When La5Ta2O12 (C2/m) is calculated with HSE06, the energy of formation is -3.40 eV/atom.
We ran PBEsol on BaTiP2 (R-3m) and found that its energy of formation is -0.98 eV/atom.
We ran PET-OMat-S (machine-learned potential) on Cu3ZnGa2 (P4/mmm) and found that its energy of formation is -0.04 eV/atom.
We ran TM on Sc2Zr2Cu (I4/mmm) (remark: doubtful: it includes the strain energy of another functional's geometry) and found that its energy of formation is -0.06 eV/atom.
We ran r2SCAN on HfWCu4 (F-43m) and found that its energy of formation is 0.14 eV/atom.
We ran BEEF-vdW on CoZn2Al6 (P-62m) and found that its energy of formation is -0.11 eV/atom.
We ran PBEsol on HfRhNiSn (F-43m) and found that its energy of formation is -0.63 eV/atom.
When ZnInGaSeS2Te (P1) is calculated with PBEsol, the energy of formation is -0.57 eV/atom.
We ran RPA@r2SCAN on KTlS (P3m1) and found that its energy of formation is -0.87 eV/atom.
When Pd4AuGaP (P4/mmm) is calculated with HSE06, the energy of formation is -0.62 eV/atom.
When RbVCl6 (R-3) is calculated with r2SCAN, the energy of formation is -1.49 eV/atom.
When RuSn2 (I4/mcm) is calculated with RPA@r2SCAN, the energy of formation is -0.20 eV/atom.
We ran PET-OMat-S (machine-learned potential) on Mg6Ga3Si2Ge (C2) and found that its energy of formation is -0.11 eV/atom.
When Y2Pt2Zn (Immm) is calculated with PBEsol, the energy of formation is -1.03 eV/atom.
We ran r2SCAN on Na2Ca2PAs (P4mm) and found that its energy of formation is -0.89 eV/atom.
When Mg2B (P-3m1) is calculated with HSE06, the energy of formation is -0.04 eV/atom.
We ran SevenNet-0 (machine-learned potential) on MgBi2O6 (P-31m) and found that its energy of formation is -1.20 eV/atom.
We ran HSE06 on ScGa2AlN4 (Cmmm) and found that its energy of formation is -0.89 eV/atom.
When ScHfSb (P4/nmm) is calculated with HSE06, the energy of formation is -0.77 eV/atom.
We ran PET-OMAD-S (machine-learned potential) on Ag2Pd2Al3 (Imm2) and found that its energy of formation is -0.45 eV/atom.
When BaMgAu (P4/nmm) is calculated with LDA (remark: doubtful: it includes the strain energy of another functional's geometry), the energy of formation is -0.56 eV/atom.
We ran r2SCAN on Ga2AlP2Sb (I-4m2) and found that its energy of formation is -0.43 eV/atom.
We ran rVV10 on Ti2WNi (P4/mmm) and found that its energy of formation is -0.20 eV/atom.
When CaAg2SiS4 (I222) is calculated with r2SCAN, the energy of formation is -0.97 eV/atom.